First-principles data

compound & symmetry & system & measured & method & remark & result \\
\hline
RbHgF2Br & P21/m & (010) surface, 9.7 Å film & - & r2SCAN+D3(BJ)-ATM & - & surface formation energy 0.23 J/m² \\
rhombohedral Cu$_4$Rh$_2$Al$_9$ & #146 & - & - & r2SCAN & - & density of states within about 0.4 eV of the Fermi energy 0.213 states/eV per atom; mixing energy relative to Cu$_2$Al$_3$ and Rh$_2$Al$_3$ in the P-3m1 structure -92.29 meV per atom \\
Sc2SbSe & Pmmn & - & - & PBEsol & - & volume per atom 22.6 A^3/atom \\
monoclinic bismuth sulfobromide & #11 & nanosheet, 2 layers & - & HSE06+D3 & - & mean nearest-neighbour (NN) spacing 2.760 Å; vertical height h between the lowest and highest atoms 9.852 Å; mean layer spacing 6.373 Å \\
hexagonal MoIr$_3$ & #194 & Pt$_\text{Ir}$, 1 in 18 & - & OFR2 & doubtful: it includes the strain energy of another functional's geometry & substitutional energy 0.35 eV \\
ruthenium & - & - & - & HSEsol & - & density of states within about 0.4 eV of the Fermi energy 0.620 states/eV per atom \\
rhombohedral Ca$_2$Rh$_3$P & #166 & Vac$_\text{Rh}$[0], 24-atom cell & - & PBEsol & - & density of states within about 0.4 eV of the Fermi energy 0.485 states/eV per atom \\
MgScIrNi & F-43m & - & - & r2SCAN+rVV10 & - & density of states within about 0.4 eV of the Fermi energy 0.401 states/eV per atom \\
AgCuHgGeS4 & I-4 & Cl substituting for S, 1 in 16 & - & PBEsol & - & calculated energy separation between the highest filled and lowest empty states 0.000 eV \\
triclinic RbCdSbBr5Cl & P1 & - & - & LDA & doubtful: it includes the strain energy of another functional's geometry & E$_f$ -1.23 eV per atom \\
monoclinic Sr$_2$InSbO$_6$ & #12 & Vac$_\text{Sr}$[0], 30-atom cell & - & r2SCAN+D4 & - & M$_{tot}$ per cell 2 Bohr magnetons; largest single-site spin moment (m$_{max}$) 0.354 Bohr magnetons \\
Zr4AsS5 & C2/m & - & - & HSE12s & - & density of states within about 0.4 eV of the Fermi energy 0.353 states/eV per atom \\
(110) orthorhombic Ga$_3$N$_2$P surface & #36 & 10.2 Å film & - & HSE06 & - & electron affinity 3.65 eV \\
(110) cubic HfNbMnCo surface & #216 & 8.7 Å film & - & HSE06 & - & magnetic moment 0.71 μB per atom \\
CoAl2 & P4/mmm & - & - & WC & - & density of states within about 0.4 eV of the Fermi energy 0.444 states/eV per atom \\
Sr2AuN & R3m & - & - & PET-OMat-S (machine-learned potential) & - & Hill shear modulus 23.14 GPa; VRH-averaged elastic modulus E 58.76 GPa; C11 69.45 GPa; C12 27.79 GPa; C13 25.95 GPa; C33 85.22 GPa \\
monoclinic TaNi$_2$Te$_3$ & #11 & nanosheet, 1 layer & - & MACE-MPA-0 (machine-learned potential) & doubtful: it includes the strain energy of another functional's geometry & E$_f$ -0.38 eV per atom \\
hexagonal gallium(III) sulfide & - & Se$_\text{S}$ (site 1 of 3), 1 in 18 & undoped Ga2S3 (α): band gap 3.42 eV (77 K, transmission and reflectivity) & HSE03 & - & calculated largest eigenvalue gap in the neighborhood of the Fermi level 2.643 eV; calculated energy separation between the highest filled and lowest empty states 2.643 eV \\
tetragonal Ta$_3$W & #123 & - & - & EAM (force field) & - & bulk modulus 217 GPa \\
trigonal NbTi$_2$Si$_3$C$_6$ & #156 & - & - & AM05 & - & density of states within about 0.4 eV of the Fermi energy 0.252 states/eV per atom \\
MoPt3 & I4/mmm & (100) surface, 7.7 Å film & - & HSE06 & doubtful: it includes the strain energy of another functional's geometry & surface formation energy 2.45 J/m² \\
monoclinic Cu$_2$HgSiS$_3$Te & #8 & Ge$_\text{Si}$, 1 in 4 & - & r2SCAN+D3(BJ) & doubtful: it includes the strain energy of another functional's geometry & substitutional energy 0.72 eV \\
(110) tetragonal Mg$_4$Rh$_5$Ge surface & #123 & 8.6 Å film & - & vdW-DF3-opt2 & - & density of states within about 0.2 eV of the Fermi energy 0.748 states/eV per atom \\
orthorhombic InGa$_6$As$_3$Sb$_4$ & #44 & Vac$_\text{Sb}$[0] (site 4 of 4), 28-atom cell, from the pure elements & - & r2SCAN+D3(BJ)+SOC & doubtful: it includes the strain energy of another functional's geometry & energy of formation 3.28 eV \\